formula & symmetry & method & shear modulus of elasticity [GPa] & elastic modulus [GPa] \\
\hline
Nd2PdSb4 & P-4m2, No. 115 & r2SCAN+rVV10 & 30 & 80 \\
InLa4Mg3 & Im-3m, No. 229 & r2SCAN & 22 & 55 \\
Fe3Ir5 & Cmmm, No. 65 & r2SCAN & 140 & 360 \\
orthorhombic perovskite O3SrTc & Pnma, No. 62 & r2SCAN & 80 & 210 \\
LiNbO3-type MgTiO3 & R3c & r2SCAN & 90 & 230 \\
Ge2MgPr2 & P4/mbm, No. 127 & r2SCAN & 50 & 121 \\
V3Sb4 & C2/m & r2SCAN+rVV10 & 50 & 121 \\
Bi2Pt3Se2 & I213, No. 199 & r2SCAN & 14 & 41 \\